Computed values

| compound | symmetry | system | method | result |
|---|---|---|---|---|
| Sc2MnPd9 | P4/mmm | neutral O interstitial, 24-atom cell | hybrid DFT (HSE06) | density of states within about 0.4 eV of the Fermi level 0.432 states/eV per atom; spin polarisation near the Fermi level -8.48 %; net spin moment of the cell 9.608 μB; largest spin moment on one atom 4.491 μB |
| hexagonal NiCa6As2(10-10) slab | P-62m, #189 | 20.4 Å thick film | r2SCAN+rVV10 | work function 2.5 eV |